{"formula": "tetragonal ZrIn3(100) surface", "sg": "I4/mmm", "case": "8.4 Å thick layer", "xc": "HSE", "theoretical band gap Eg [eV]": 0.00}
{"formula": "tetragonal TaMnPt2", "sg": "I4/mmm", "xc": "BEEF-vdW", "theoretical band gap Eg [eV]": 0.00}
{"formula": "orthorhombic YCu2Si2", "sg": "Fmmm", "xc": "HSE12s", "theoretical band gap Eg [eV]": 0.00}
{"formula": "monoclinic Li2CdGeSe3Te", "sg": "Cm", "xc": "mBEEF", "theoretical band gap Eg [eV]": 1.67}